| crystal | space group | functional | cell volume per atom [Å3/atom] |
|---|---|---|---|
| AgPd3Hf2 | P4mm | r²SCAN | 17 |
| Cu2InAlS2Se2 | C2 | GGA-PBEsol | 21 |